[r²SCAN+SOC] trigonal ZrHf2C2N in P3m1, Mo-on-Hf substitution (MoHf) (next to 3 C and 3 N), 1 out of 8: electronic DOS in a window of about ±0.4 eV centered on the Fermi energy = 0.243 states/eV per atom
[HLE17] orthorhombic CuSiO3 in Pmma, Al-on-Si substitution (AlSi), with 12.5% aluminum (remark: not the ground state): net spin magnetization integrated over the cell = 7.003 μ_B, largest atomic spin magnetic moment = 0.598 μ_B
[PBEsol+D3] tetragonal MgSrBaS2I2 in I4mm: calculated electronic band gap = 2.18 eV
[v2-sregTM] orthorhombic PbGe4 in Imm2: electronic DOS in a window of about ±0.4 eV centered on the Fermi energy = 0.098 states/eV per atom
[DFT-HSE06] orthorhombic CaCs2ClI3 in Immm: unit cell dimension a = 5.412 Å, cell parameter along the b axis = 6.182 Å, c lattice constant = 19.77 Å, volumetric mass density = 3.626 g/cm3, average nearest-neighbor distance = 3.229 Å, shortest nearest-neighbor distance = 2.706 Å
[DFT-r2SCAN] InAl3As3Sb in P3m1, (11-20) surface, 8.3 Å film: ionization potential = 5.36 eV
[MACE-MPA-0 (machine-learned potential)] monoclinic NbKO3 in Pm, As-on-Nb substitution (AsNb), 1 out of 6: substitution energy = 6.25 eV
[DFT-HSE06] orthorhombic Sr2OI2 in Ibam, Te-on-I substitution (TeI), 1 out of 12: substitution energy = 2.08 eV
[rev-vdW-DF2] stannite SnCdCu2Se4, Ge-on-Se substitution (GeSe), 1 out of 16 (remark: doubtful: it includes the strain energy of another functional's geometry): substitution energy = 1.77 eV
[r²SCAN+SOC] orthorhombic PdCs2S2 in Immm: mh* (harmonic average over directions) = 1.251 m0
[MACE-MPA-0 (machine-learned potential)] orthorhombic Al5Au5Sr2 in Pmmm, Pd-on-Au substitution (PdAu) (next to 6 Al), 1 out of 10: substitution energy = -0.54 eV
[DFT (LDA)] triclinic Sn2SiGe3 in P1, Sb-on-Ge substitution (SbGe) (site 3 of 6), 1 out of 12 (remark: doubtful: it includes the strain energy of another functional's geometry): substitution energy = 0.53 eV
[DFT-PBEsol] SrNi3Si2 in P63/mmc, neutral Sr vacancy, 36-atom cell, from the pure elements: defect formation enthalpy ΔHf = 3.31 eV
[DFT-PBEsol] YPdAuAg in I-4m2: enthalpy of formation = -0.62 eV atom⁻¹
[optB88-vdW+U] triclinic FeAsO4 in P-1, Co-on-Fe substitution (CoFe), 1 out of 10: net spin magnetization integrated over the cell = 1 μ_B, largest atomic spin magnetic moment = 4.238 μ_B
[HSE03] trigonal CuMgAs in P3m1, (11-20) face, 6.2 Å thick layer: ionization potential = 4.67 eV
[DFT-PBEsol] rhombohedral Pd3Pt5 in R-3m, Au-on-Pd substitution (AuPd), 1 out of 12: electronic DOS in a window of about ±0.4 eV centered on the Fermi energy = 1.546 states/eV per atom
[DFT (LDA)] Ga3Bi in P63/mmc (remark: doubtful: it includes the strain energy of another functional's geometry): enthalpy of formation = 0.12 eV atom⁻¹
[DFT-PBEsol] orthorhombic AlMn4Ge in Pmc2_1, Ga-on-Al substitution (GaAl), 1 out of 4 (remark: doubtful: it relaxed to a cell whose proportions differ from the given one's by over 8%): electronic DOS in a window of about ±0.4 eV centered on the Fermi energy = 0.916 states/eV per atom, near-EF spin polarization = 16.27 %, net spin magnetization integrated over the cell = 28.89 μ_B, largest atomic spin magnetic moment = 2.008 μ_B
[DFT-PBEsol] cubic CoUSr2O6 in Fm-3m (remark: doubtful): mean atomic volume = 13.4 Å³ per atom
[DFT-HSE06] benitoite-type BaSi4O9, Se-on-O substitution (SeO) (3-fold site), 1 out of 18: calculated largest gap near EF = 4.837 eV, calculated occupied-unoccupied gap = 4.837 eV
[DFT (LDA)] TeBr4 in P-1, neutral Li interstitial, 30-atom cell: net spin magnetization integrated over the cell = 1 μ_B, largest atomic spin magnetic moment = 0.447 μ_B
[GAM] SrY2Sn9 in P4/mmm, Hf substituting for Y, 1 in 4: electronic DOS in a window of about ±0.4 eV centered on the Fermi energy = 0.521 states/eV per atom
[vdW-DF3-opt2] Hf6Zr2N in Fm-3m (remark: doubtful: it includes the strain energy of another functional's geometry): enthalpy of formation = -0.41 eV atom⁻¹
[DFT-r2SCAN] Sn2SiGeO8 in C2, neutral O vacancy (site 3 of 4), 24-atom cell, from the pure elements: defect formation enthalpy ΔHf = 3.67 eV
[r²SCAN+D3(BJ)] Ge3Si2C in P3m1: electronic DOS in a window of about ±0.4 eV centered on the Fermi energy = 0.090 states/eV per atom
[MACE-MPA-0 (machine-learned potential)] trigonal In3AuSr3Ge2 in P31m, neutral In on the Ge site (InGe), 27-atom supercell, elemental reference states: defect formation enthalpy ΔHf = 0.44 eV
[DFT-PBEsol] trigonal Sn2In6Mg in P-3m1, (10-10) face, 9.0 Å thick layer: surface formation energy = 0.39 J/m2
[DFT-PBEsol] Mg2Cd2S3Te in R3m, (11-20) surface, 8.4 Å film: calculated minimum direct band gap = 1.777 eV
[DFT-HSE06] monoclinic ordered InP0.5Sb0.5 in C2, (1 0 0) face, 4.4 Å thick layer: calculated electronic band gap = 2.09 eV
[r²SCAN+rVV10] tetragonal Al8Cr in I4/mmm, (0 0 1) face, 5.9 Å thick layer: surface formation energy = 1.41 J/m2
[optPBE-vdW] hexagonal Ta4SrO11 in P6_322, Sb-on-Ta substitution (SbTa) (site 1 of 2), 1 out of 8: substitution energy = 5.55 eV